At the r2SCAN+rVV10 level, Fm-3m Al(110) on P213 RhSi(110), fit 3 shows a work per unit area to separate the interface into two free surfaces of 2.36 J m-2, a shortest interatomic distance across the interface of 2.37 Å and a Φ(Al) − Φ(RhSi) of -0.893 eV.